Simulation summary

formula  symmetry  method  result
tetragonal La2Pd4Pt2Ge  I4/mmm  r2SCAN  volume 19 A^3/atom
orthorhombic MoRh2  Pnma  r2SCAN  interband ε2 averaged over 800–2500 nm 66
monoclinic UH2I2Cl2  C2/m  HSE06  theoretical minimum direct band gap 3.08 eV
rhombohedral SrMnF6  R-3  r2SCAN+U shifted to the HSE06 gap  n(E ⊥ c) at 589 nm 1.57; n (E ∥ c, λ = 589 nm) 1.58
trigonal Zr10Si7  P-31m  r2SCAN  B0 134 GPa
orthorhombic Mg2PdCuGe2  Ibam  r2SCAN  real part of the dielectric function at 633 nm -8.0; imaginary part of the dielectric function at 633 nm 7.6
trigonal RbPSe3  P3121  r2SCAN+rVV10  electron effective mass mn* (density of states) 0.50 m_0; NC (300 K) 9e+18 cm⁻³; energy of the next conduction band above the lowest one 0.25 eV; valence-band hole effective mass 1.9 m_0; hole DOS effective mass 5.4 m_0; NV (300 K) 3.1e+20 cm⁻³
trigonal Ta3Te4Se2  P3m1  r2SCAN+rVV10  magnetic moment per atom 0.0 μB/atom